Formula	Symmetry	Theory	Result
RbSrPu2I8	P2/m	r²SCAN+U	mean Bader atomic volume of rubidium 29.5 Å3; mean Bader atomic volume of strontium 21.3 Å3; mean Bader atomic volume of plutonium 25.3 Å3; mean Bader atomic volume of iodine 57.5 Å3
Ag3 Li2 O6 Os1	C2/m	r²SCAN shifted to the HSE06 gap	static index of refraction (electronic only) 3.46; optical dielectric constant 11.9; n at 589 nm 2.38; long-wavelength Δn 1.083; optical birefringence at 589 nm 0.772; energy at which direct absorption first reaches 1 per micrometre 1.16 eV